crystal & space group & system & method & remark & result \\
\hline
monoclinic BiSbSe2Te & P21/m & at 3 GPa & rVV10 & - & softest optical mode frequency at q = 0 (negative if unstable) 39.32 cm⁻¹ \\
monoclinic PtCu2Al & P2/m & - & DFT-PBEsol & - & softest optical mode frequency at q = 0 (negative if unstable) 71.74 cm⁻¹; EPC constant λ 0.297; electron mean free path at 300 K 14.35 nm \\
rhombohedral GeSi8C & R3m & at 4 GPa & DFT-r2SCAN & - & softest optical mode frequency at q = 0 (negative if unstable) 73.16 cm⁻¹ \\
tetragonal Ag8Al & I4/mmm & - & DFT-r2SCAN & - & softest optical mode frequency at q = 0 (negative if unstable) 77.98 cm⁻¹ \\
rhombohedral Cd3Zn2S3Se2 & R3m & - & DFT-r2SCAN & - & softest optical mode frequency at q = 0 (negative if unstable) 28.81 cm⁻¹; ε_∞ (isotropic average) 5.880; static refractive index n(0) averaged over directions 2.425 \\
Pd5Pt & P4/mmm & on the lattice of Pd5Ni & DFT-r2SCAN & - & softest optical mode frequency at q = 0 (negative if unstable) 71.91 cm⁻¹ \\
WIrO4 & Cmmm & - & CHGNet 0.3.0 (machine-learned potential) & doubtful: it relaxed to a cell whose proportions differ from the given one's by over 8% & softest optical mode frequency at q = 0 (negative if unstable) -97.36 cm⁻¹ \\
BeGa2SiN4 & I-42m & - & DFT-r2SCAN & - & softest optical mode frequency at q = 0 (negative if unstable) 229.5 cm⁻¹; average lattice thermal conductivity at 300 K 80.42 W/m-K; lattice thermal conductivity perpendicular to the c axis at 300 K 80.45 W/m-K; Tr(κ_L)/3 at 300 K with zero isotopic mass variance 87.08 W/m-K \\
La2TaNb3Co4 & C222 & - & DFT-PBEsol & - & softest optical mode frequency at q = 0 (negative if unstable) 69.64 cm⁻¹ \\
triclinic MgCdSn2P2As2 & P1 & +3% uniaxial strain along [100] & HSEsol & - & softest optical mode frequency at q = 0 (negative if unstable) 62.63 cm⁻¹ \\
orthorhombic AgCuS (silver copper sulfide) & Cmcm & - & DFT-PBEsol & - & softest optical mode frequency at q = 0 (negative if unstable) 34.15 cm⁻¹ \\
cubic PtPdNi4 & F-43m & on the lattice of MnPdNi4 & MACE-MPA-0 (machine-learned potential) & - & softest optical mode frequency at q = 0 (negative if unstable) 58.90 cm⁻¹ \\